Computed values

With MACE-MPA-0 (machine-learned potential), we obtain for a neutral Al-on-Cr antisite (site 1 of 4) in intermetallic Zr₃Cr₈Al in No. 156 (36-atom supercell, elemental reference states) a formation energy of -0.64 eV. Calculations on CdAl4Sb2As2Se in Pm with TM yield a formation energy of -0.26 eV/atom. Calculations on U-site La in AlB2-type UB₂ (substitution level 1/12) with PET-OMat-S (machine-learned potential) yield a substitution energy of 1.99 eV. With LDA, we obtain for CsH₂I (1 0 0) in No. 59 (10.8 Å thick layer) a computed band gap of 3.78 eV. With rVV10, we obtain for intermetallic Sc₃NiZn₂ (0 1 0) in No. 65 (6.9 Å thick layer) a work function of 4.14 eV. Calculations on the (101̄0) surface of Cu₅Si (copper silicide) in No. 189 (3.8 Å thick layer) with HSE12s yield a work function of 3.86 eV. Calculations on Zn₃SSeTe (1 0 0) in No. 44 (4.0 Å thick layer) with HSE06 yield a computed smallest direct gap of 2.821 eV. With PBEsol, we obtain for Ge-site Al in Cs₂GeF₂Cl₄ in No. 139 (substitution level 1/4) a substitution energy of -1.51 eV.